Simulation summary

Task: estimate the r²SCAN result for a lithium-for-germanium substitution in L12 Fe$_3$Ge (1-in-8 replacement) (remark: doubtful).
Answer: net magnetic moment of the simulation cell (spin only) 60.83 μB

Q: What does r²SCAN give for an indium-for-aluminum substitution (site 2 of 4) in Al$_4$Cu$_5$Ni (P3m1) (8.33% In doping) (remark: doubtful)?
A: The net magnetic moment of the simulation cell (spin only) is 1.295 μB.